Computed values

Li5PS [P4/mmm], uniaxially strained by +0.8% along [001] by DSH → calculated smallest direct gap 3.418 eV
BeAg2Br4 (beryllium silver bromide) [I-42m] by GFN1-xTB (tight binding) (remark: without LO-TO splitting) → highest zone-center phonon frequency 523 cm-1
BHg2LiSe4 [I-4] by DFT (r2SCAN) → volume 23.1 Å³/atom
Mg4ZnHgO6 (magnesium zinc mercury oxide) [C2/m] by DFT (PBEsol) → volume 10.3 Å³/atom